We ran r2SCAN+D3(BJ) on O incorporated on the N sublattice (ON) (site 2 of 3) in Nb3CN2 (space group P-6m2) (1 in 16) and found that its density of states within about 0.4 eV of the Fermi level is 0.348 states/eV per atom. We ran BEEF-vdW on Sb incorporated on the Ge sublattice (SbGe) in Ti5Ge3 (space group P-31m) (1 in 18) and found that its density of states within about 0.4 eV of the Fermi level is 0.818 states/eV per atom. When neutral interstitial Li (Li_i) in ZrSn3S7Se (space group P3m1) (36-atom cell, from the pure elements) is calculated with optB88-vdW (remark: doubtful: it includes the strain energy of another functional's geometry), the formation energy is -1.64 eV. When orthorhombic CsMnO4(001) surface (space group Pnma) (11.9 Å film) is calculated with HSE06, the ionization potential is 8.29 eV. When a neutral Ni self-interstitial (Ni_i) in NiSO4 (space group Cmcm) (36-atom cell, from the pure elements) is calculated with N12 (remark: not the ground state; doubtful: it includes the strain energy of another functional's geometry), the formation energy is 1.52 eV. When a neutral Fe vacancy (VFe) in LuFe2Si2 (space group I4/mmm) (25-atom cell) is calculated with r²SCAN (remark: doubtful), the density of states within about 0.4 eV of the Fermi level is 0.573 states/eV per atom, the spin polarisation near the Fermi level is -24.81 %, the net spin moment of the cell is 5.887 μB and the largest spin moment on one atom is 1.641 μB. We ran LDA on the (100) surface of Ta3NbP4 (space group Imm2) (4.9 Å film) and found that its density of states within about 0.2 eV of the Fermi level is 0.872 states/eV per atom. When a neutral S vacancy (VS) (9-fold site) in Bi2OS2 (space group Cmc21) (30-atom cell, from the pure elements) is calculated with HSE06 (remark: doubtful: it includes the strain energy of another functional's geometry), the formation energy is 2.14 eV. We ran PET-MAD-S 1.6 (machine-learned potential) on Be2Zn2TeS3 (space group Cm) and found that its bulk modulus is 73 GPa. We ran HSE06 on La2BiSbO8 (space group I-4) and found that its density is 6.977 g/cm³, its mean distance to the nearest neighbour is 2.034 Å, its lattice constant a is 5.471 Å, its lattice constant c is 11.71 Å, its mean distance from Bi to its 4 nearest neighbours is 1.996 Å and its mean distance from Sb to its 4 nearest neighbours is 1.896 Å. When neutral N on the C site (NC) in Hf2CN (space group R3m) (28-atom cell) is calculated with r²SCAN, the density of states within about 0.4 eV of the Fermi level is 0.296 states/eV per atom. When Zr3TiN4 (space group P-1) is calculated with BEEF-vdW, the density of states within about 0.4 eV of the Fermi level is 0.397 states/eV per atom. When the (100) surface of Ta4W4Mo3 (space group C2/m) (14.3 Å film) is calculated with PBEsol, the surface energy is 3.43 J/m². When the (010) surface of Co2P2O7 (space group P21/c) (14.5 Å film) is calculated with MS-PBEl (remark: not the ground state), the largest spin moment on one atom is 2.736 μB. We ran r²SCAN on neutral interstitial H (H_i) in Ca2Pt4NiGe3 (space group P-4m2) (30-atom cell, from the pure elements) and found that its formation energy is -0.05 eV. When a neutral Ni vacancy (VNi) in ZrNiCuZn (space group F-43m) (32-atom cell) is calculated with HSE12s, the density of states within about 0.4 eV of the Fermi level is 0.583 states/eV per atom. When neutral In on the Sb site (InSb) (site 6 of 6) in InGaAl4Sb6 (space group Pm) (48-atom cell, from the pure elements) is calculated with HSE06 (remark: doubtful: it includes the strain energy of another functional's geometry), the formation energy is 1.99 eV. We ran HSE06 on neutral Se on the Te site (SeTe) (site 1 of 3) in Pt3SSe2Te3 (space group Cm) (27-atom cell) and found that its density of states within about 0.4 eV of the Fermi level is 0.184 states/eV per atom. When TiMo5PtAl (space group Pmm2) is calculated with r²SCAN, the bulk modulus is 237 GPa. We ran r²SCAN on Pb incorporated on the Sn sublattice (PbSn) in ZnSnAsSb (space group Cc) (1 in 8) and found that its substitution energy is 0.44 eV. When Zn incorporated on the Ag sublattice (ZnAg) in AgBC4N4 (space group P-43m) (25% Zn) is calculated with r2SCAN+rVV10, the net spin moment of the cell is 1 μB and the largest spin moment on one atom is 0.032 μB. We ran r²SCAN on Bi3Sb5P6Se2 (space group Cm) (remark: doubtful: it relaxed to a cell whose proportions differ from the given one's by over 8%) and found that its computed band gap is 0.00 eV. When neutral interstitial O (O_i) in In8P5Sb3 (space group Pm) (32-atom cell) is calculated with HSE06, the computed widest gap near the Fermi level is 0.246 eV and the computed gap between filled and empty levels is 0.246 eV. We ran r2SCAN+D3(BJ)-ATM on Hg substituting for Al (site 1 of 2) in Ga3Al2N4P (space group Cm) (1 in 6) and found that its substitution energy is 5.03 eV.